La6RhP2S3 (C2/m), neutral P vacancy, 36-atom cell, from the pure elements by r2SCAN meta-GGA => formation energy 4.31 eV
CaPb3 intermetallic (Pm-3m), neutral calcium vacancy, Ca-rich environment, 32 atoms per supercell by SCAN+rVV10 (remark: doubtful: it includes the strain energy of another functional's geometry) => formation energy 2.41 eV
Ba2WInO6 (barium tungsten indium oxide) (Fm-3m), neutral interstitial hydrogen, simulation box of 30 atoms by r2SCAN+D3(BJ)-ATM => density of electronic states g(E) within roughly 0.4 eV on either side of the Fermi level 0.506 states/eV per atom
PtNiCu2 intermetallic (I4/mmm), neutral copper vacancy, simulation box of 32 atoms by DFT (PBEsol) (remark: doubtful) => total magnetization of the cell 2.4 Bohr magnetons
N8 Re1 Si5 (P1), dopants on mutually distant sites by r2SCAN meta-GGA (remark: doubtful: the reference from which the result counts may be unsound) => pair association energy (negative favors association) 0.314 eV
Ba3SiO5 (I4/mcm), Mn substituting for Si, 1 in 4 by optPBE-vdW => calculated largest energy gap near the Fermi level 0.948 eV, calculated energy gap between occupied and unoccupied states 0.948 eV
Ga2 S1 Se1 (R3m), two-dimensional (2D) nanosheet, layer count 3 by rev-vdW-DF2 (remark: doubtful) => IP 5.35 eV
scheelite-type yttrium vanadate, phosphorus incorporated on the oxygen sublattice, 1/16 substitution by HSE06 hybrid DFT => calculated largest energy gap near the Fermi level 1.570 eV, calculated energy gap between occupied and unoccupied states 1.570 eV, total magnetization of the cell 1 Bohr magnetons, maximum spin magnetic moment on a single atom 0.375 Bohr magnetons; vs experimental value: undoped YVO4 (I41/amd): band gap 3.5 eV (host of activated phosphor)